First-principles data

a mean-field microkinetic model on RPBE//rev-vdW-DF2 (worse than guessing on published processes) run on Ru(tmm)(CO)3/purge/O2/purge/H2/purge sequence for thermal ALD of Ru on Ru(10-15), doses: 10 Pa for 2 s then 100 Pa for 10 s then 100 Pa for 10 s, with 5 s purges, tmm: trimethylenemethane (remark: this model missed its lab check; every site acts as a step edge in the model; the precursor already loosens a ligand as it lands; the model has no sink for the precursor's carbon, so any that stays limits growth; no growth of Ru; that may be false, as this functional puts deposition too far uphill; not yet steady) finished: net Ru deposition per ALD cycle at 100 °C = 0.035 atoms/nm²